Simulation summary

## Mg3CdZn3O7 (magnesium cadmium zinc oxide) (R3m, No. 160), (0001) in-plane biaxial strain of +2.4%
r2SCAN results
strain component in the direction normal to (0001): -1.696 %

## GaCuSi2O6 (R3, No. 146), (0001) in-plane biaxial strain of +2%
HSE06 results
strain component in the direction normal to (0001): -1.195 %